{"compound": "In3Se2S", "space_group": "Cm", "system": "+2% biaxial strain in the (100) plane", "method": "LDA", "strain-induced change in total energy [meV per atom]": 3.944, "average in-plane normal stress (+ tensile, − compressive) [GPa]": 1.093}
{"compound": "Fe2CoNi", "space_group": "P-6m2", "system": "+1% biaxial strain in the (11-20) plane", "method": "MEAM (force field)", "strain-induced change in total energy [meV per atom]": 2.181, "average in-plane normal stress (+ tensile, − compressive) [GPa]": 3.049}
{"compound": "Ti3CuAl2", "space_group": "P2/m", "system": "+2.25% shear strain between [001] and [010]", "method": "PET-OMat-S (machine-learned potential)", "strain-induced change in total energy [meV per atom]": 1.331, "shear stress σs [GPa]": 1.232}
{"compound": "ordered Sn₀.₅Ge₀.₅", "space_group": "I4̄m2", "system": "+1.2% uniaxial strain along [110]", "method": "GFN1-xTB (tight binding)", "strain-induced change in total energy [meV per atom]": 0.998, "σ_uniaxial (tensile > 0) [GPa]": 1.202}
{"compound": "InGa2N3", "space_group": "I-4m2", "system": "+2% biaxial strain in the (001) plane, other dimensions held", "method": "PBEsol", "strain-induced change in total energy [meV per atom]": 10.74, "average in-plane normal stress (+ tensile, − compressive) [GPa]": 6.666}
{"compound": "ordered FeGa₁.₅Al₁.₅", "space_group": "P2/m", "system": "+1.5% biaxial strain in the (001) plane", "method": "PET-OMat-S (machine-learned potential)", "strain-induced change in total energy [meV per atom]": 4.127, "average in-plane normal stress (+ tensile, − compressive) [GPa]": 2.715}
{"compound": "MnCoW2O8", "space_group": "P2", "system": "-2.25% uniaxial strain along [001], other dimensions held", "method": "CHGNet 0.3.0 (machine-learned potential)", "strain-induced change in total energy [meV per atom]": 3.499, "σ_uniaxial (tensile > 0) [GPa]": -4.256}
{"compound": "In₃BiO₆", "space_group": "R3", "system": "+3% uniaxial strain along [11-20]", "method": "PBE", "strain-induced change in total energy [meV per atom]": 5.569, "σ_uniaxial (tensile > 0) [GPa]": 4.419}
{"compound": "NaScF₄", "space_group": "R3̄m", "system": "+2.4% uniaxial strain along [0001], other dimensions held", "method": "PBE", "strain-induced change in total energy [meV per atom]": 1.073, "σ_uniaxial (tensile > 0) [GPa]": 1.849}
{"compound": "PbGe₂SiO₈", "space_group": "C2", "system": "+1% uniaxial strain along [100], other dimensions held", "method": "PBE", "strain-induced change in total energy [meV per atom]": -0.027, "σ_uniaxial (tensile > 0) [GPa]": 0.232}
{"compound": "tetragonal GeO₂", "system": "+1.6% biaxial strain in the (001) plane", "method": "rigid-ion Morse (force field)", "strain-induced change in total energy [meV per atom]": 7.041, "average in-plane normal stress (+ tensile, − compressive) [GPa]": 7.208}
{"compound": "Al₁₀Cu₄Ru", "space_group": "R3̄m", "system": "+0.8% biaxial strain in the (0001) plane", "method": "MACE-MPA-0 (machine-learned potential)", "strain-induced change in total energy [meV per atom]": 1.175, "average in-plane normal stress (+ tensile, − compressive) [GPa]": 1.427}
{"compound": "ordered CoGe₀.₂₅Si₀.₇₅", "space_group": "R3", "system": "+1% uniaxial strain along [11-20]", "method": "SevenNet-0 (machine-learned potential)", "strain-induced change in total energy [meV per atom]": 0.734, "σ_uniaxial (tensile > 0) [GPa]": 2.059}
{"compound": "NbHf₃O₈", "space_group": "I4̄2m", "system": "-1.5% uniaxial strain along [001], other dimensions held", "method": "PBE", "strain-induced change in total energy [meV per atom]": 2.524, "σ_uniaxial (tensile > 0) [GPa]": -4.377}
{"compound": "MnFe2Pt4Ni5", "space_group": "Pmmm", "system": "+2% uniaxial strain along [100]", "method": "SevenNet-l3i5 (machine-learned potential)", "strain-induced change in total energy [meV per atom]": 2.310, "σ_uniaxial (tensile > 0) [GPa]": 2.936}
{"compound": "CuNiCoMo", "space_group": "I4̄m2", "system": "+2.25% shear strain between [110] and [001]", "method": "EAM (force field)", "strain-induced change in total energy [meV per atom]": 1.420, "shear stress σs [GPa]": 1.643}
{"compound": "CoPtSi2", "space_group": "Pmc21", "system": "+1.12% shear strain between [100] and [010]", "method": "PET-OMat-S (machine-learned potential)", "strain-induced change in total energy [meV per atom]": 0.592, "shear stress σs [GPa]": 1.279}
{"compound": "SnSi4Ge5", "space_group": "I-4m2", "system": "-3.6% biaxial strain in the (001) plane", "method": "LDA", "strain-induced change in total energy [meV per atom]": 28.81, "average in-plane normal stress (+ tensile, − compressive) [GPa]": -6.109}
{"compound": "cubic ZrCs₂I₆", "system": "+1.6% biaxial strain in the (001) plane, other dimensions held", "method": "PBEsol", "strain-induced change in total energy [meV per atom]": 1.492, "average in-plane normal stress (+ tensile, − compressive) [GPa]": 0.346}
{"compound": "ordered GeS₀.₅Se₀.₅", "system": "two-dimensional structure, +0.5% uniaxial strain in its plane, at right angles to a shortest lattice vector", "method": "PBEsol", "strain-induced change in total energy [meV per atom]": 0.053, "2D uniaxial stress σ (positive in tension) [N/m]": 0.083}
{"compound": "Rh₂PtRu₃", "space_group": "P3m1", "system": "-3% biaxial strain in the (0001) plane, other dimensions held", "method": "PBE", "remark": "doubtful: it includes the strain energy of another functional's geometry", "strain-induced change in total energy [meV per atom]": 171.8}
{"compound": "BiLiCl₄", "system": "two-dimensional structure, -0.75% biaxial strain in its plane", "method": "PBE", "strain-induced change in total energy [meV per atom]": 0.379, "average in-plane stress σ2D (+ tensile, − compressive) [N/m]": -0.185}
{"compound": "InAlP2", "space_group": "P-4m2", "system": "+0.5% uniaxial strain along [001]", "method": "PBEsol+D3(BJ)", "strain-induced change in total energy [meV per atom]": 0.120, "σ_uniaxial (tensile > 0) [GPa]": 0.331}
{"compound": "In₄NAs₃", "space_group": "Pmm2", "system": "-2% biaxial strain in the (010) plane", "method": "CHGNet 0.3.0 (machine-learned potential)", "strain-induced change in total energy [meV per atom]": 2.476, "average in-plane normal stress (+ tensile, − compressive) [GPa]": -0.741}
{"compound": "HfZr2TiO8", "space_group": "Pm", "system": "+2.4% uniaxial strain along [100]", "method": "PET-MAD-S 1.6 (machine-learned potential)", "strain-induced change in total energy [meV per atom]": 1.421, "σ_uniaxial (tensile > 0) [GPa]": 1.083}
{"compound": "NiPt₂Co₆Fe₅", "space_group": "P4mm", "system": "+1.5% uniaxial strain along [110]", "method": "PET-OMat-S (machine-learned potential)", "strain-induced change in total energy [meV per atom]": 1.444, "σ_uniaxial (tensile > 0) [GPa]": 2.584}
{"compound": "LiBaTeF", "space_group": "P4/nmm", "system": "-0.8% biaxial strain in the (110) plane", "method": "PET-MAD-S 1.6 (machine-learned potential)", "strain-induced change in total energy [meV per atom]": 0.618, "average in-plane normal stress (+ tensile, − compressive) [GPa]": -0.516}
{"compound": "Co₅NbTa₂Ti₂", "space_group": "P4/mmm", "system": "+3% biaxial strain in the (110) plane", "method": "PBEsol", "remark": "doubtful", "strain-induced change in total energy [meV per atom]": 10.62}
{"compound": "InZnScO₄", "space_group": "R3m", "system": "+1.5% shear strain between [0001] and [1-100]", "method": "PET-OMAD-S (machine-learned potential)", "strain-induced change in total energy [meV per atom]": 0.458, "shear stress σs [GPa]": 0.771}
{"compound": "h-BN", "system": "-1.6% uniaxial strain along [0001]", "method": "LDA", "strain-induced change in total energy [meV per atom]": 0.527, "σ_uniaxial (tensile > 0) [GPa]": -0.571}
{"compound": "W2Mo2Ru3Rh", "space_group": "Pm", "system": "-3.6% uniaxial strain along [100]", "method": "PET-OMat-S (machine-learned potential)", "strain-induced change in total energy [meV per atom]": 14.38, "σ_uniaxial (tensile > 0) [GPa]": -8.294}
{"compound": "NiPdGeSi", "space_group": "Pm", "system": "+5.4% shear strain between [100] and [010]", "method": "SevenNet-l3i5 (machine-learned potential)", "strain-induced change in total energy [meV per atom]": 5.939, "shear stress σs [GPa]": 2.462}